DFT results

When LaCoGe2Si in I4mm is calculated with PET-OMat-S (machine-learned potential), the VRH shear modulus G is 52.99 GPa, the E_VRH is 134.5 GPa, the c11 is 160.5 GPa, the c12 is 69.44 GPa, the c13 is 60.44 GPa and the c33 is 171.7 GPa.
When YHf2C3 in P-3m1 is calculated with PET-OMat-S (machine-learned potential), the VRH shear modulus G is 122.4 GPa, the E_VRH is 301.8 GPa, the c11 is 341.0 GPa, the c12 is 106.9 GPa, the c13 is 111.5 GPa and the c33 is 354.2 GPa.
When ordered MgAgAs0.5P0.5 in P4/nmm (superlattice with a 2 + 2 repeat) is calculated with PET-OMAD-S (machine-learned potential), the VRH shear modulus G is 30.79 GPa, the E_VRH is 81.45 GPa, the c11 is 131.4 GPa, the c12 is 30.87 GPa, the c13 is 60.59 GPa and the c33 is 124.6 GPa.
We ran PBEsol on KBaSb in P6_3/mmc and found that its VRH shear modulus G is 14.36 GPa, its E_VRH is 36.14 GPa, its c11 is 45.55 GPa, its c12 is 25.12 GPa, its c13 is 9.18 GPa and its c33 is 47.82 GPa.